When Ca on the Sr site in ordered Sr0.5Ca0.5Se (P4/nmm, tetragonal) (growth conditions giving the lowest defect formation energy) is calculated with r²SCAN+rVV10 with HSE06 band edges, the defect formation energy at mid-gap is -0.02 eV.